Calculated properties

SrCa3Al4O10 in P1 by TPSSh → calculated band gap 4.60 eV
Ti2MnTe6 in C2/m by HISS → calculated band gap 0.00 eV
Hf3ZrN4O2 in Amm2 by HSE06 hybrid DFT → calculated band gap 2.92 eV
Nb3VTe8 in R-3m, two-dimensional crystal, 3-layer slab by DFT-LDA (remark: not the ground state) → calculated band gap 0.00 eV
CaMnAsH in P4/nmm, (100) surface, 7.6 Å film by mBEEF → calculated band gap 0.00 eV
FeAuZn in P4/nmm by DFT (PBEsol) → calculated band gap 0.00 eV
CoTi2Si2 in P4/mbm, (100) surface, 8.8 Å film by HSEsol → calculated band gap 0.00 eV
CaZnCdTeO6 in R3 by HSE06 hybrid DFT → calculated band gap 3.61 eV
RhAl8(100) slab in I4/mmm, slab thickness = 8.4 Å by HSEsol → calculated band gap 0.00 eV
Y2Cu2Ga in C2/c, (010) surface, 10.8 Å film by HSE06 hybrid DFT → calculated band gap 0.00 eV
ScBr2I in C2/m by HSE06+D3 → calculated band gap 3.68 eV
Mg2AgAlS4(100) slab in I-42m, slab thickness = 14.2 Å by HSE06 hybrid DFT → calculated band gap 2.50 eV
Tl2TiO3 in Pnma, (100) surface, 6.3 Å film by N12-SX (remark: doubtful: the cells may differ in a second way, such as a distortion that only some of them made, so their differences needn't come from the stated change) → calculated band gap 3.63 eV
FeIr2Rh in I4/mmm, (100) surface, 7.6 Å film by HSE03 → calculated band gap 0.00 eV
In4Se3S in Pm, two-dimensional crystal, 2-layer slab by rVV10 → calculated band gap 0.79 eV
BaRu2Ge2(010) slab in Fddd, slab thickness = 13.1 Å by HSE06 hybrid DFT → calculated band gap 0.00 eV
TaRh2 in Cmcm by WC → calculated band gap 0.00 eV
MgAu5Cu4 in P4/mmm by HSE06 hybrid DFT → calculated band gap 0.00 eV
SrRhBi in P21/m, (010) surface, 4.5 Å film by HSE06 hybrid DFT → calculated band gap 0.00 eV
stannite CFTS(100) slab, slab thickness = 13.5 Å by HSE06 hybrid DFT (remark: not the ground state; doubtful) → calculated band gap 0.34 eV [measured: bulk Cu2FeSnS4 (I-42m): optical gap 1.33 eV (powder, solvothermal spheres 0.4-0.6 um, approximate value)]
Hf3SnO8 in P-43m by QSGW → calculated band gap 6.67 eV
MoRh2Zn(110) slab in P4/mmm, slab thickness = 3.9 Å by DFT-LDA → calculated band gap 0.00 eV
CoCuAl(100) slab in P2_1/m, slab thickness = 15.4 Å by HSE06 hybrid DFT → calculated band gap 0.00 eV
MgYCuP2 in P3m1 by r²SCAN+D3(BJ) → calculated band gap 0.45 eV
Sc2TeSe in P63/mmc, (11-20) surface, 5.8 Å film by HSE06 hybrid DFT → calculated band gap 0.00 eV
SrPdTe in Fdd2 by PBE0 → calculated band gap 1.28 eV
NbMo2 in I4/mmm, (110) surface, 11.2 Å film by DFT (PBEsol) → calculated band gap 0.00 eV
Ti2Ag3 in P4/nmm by HSE06 hybrid DFT → calculated band gap 0.00 eV
W3S4Te2 in Cm, two-dimensional crystal, thickness 1 layer by r2SCAN meta-GGA → calculated band gap 1.62 eV
nickel tantalate(001) slab in P4_2/mnm, slab thickness = 18.0 Å by PBEsol+DMFT → calculated band gap 3.27 eV
Ga3BN2P2 in P3m1 by HSE06 hybrid DFT → calculated band gap 0.00 eV
ZnTeMoO6 in P2_12_12, two-dimensional crystal, thickness 1 layer by TM → calculated band gap 3.21 eV